Computed values

Ti2Cl3Br3 (R3), sheet, 1 layer
functional: optB88-vdW
remark: doubtful
workfunction: 5.4 eV

CrMnTe2 (P-3m1), (11-20) surface, 8.4 Å film
functional: GGA-PBE
workfunction: 4.3 eV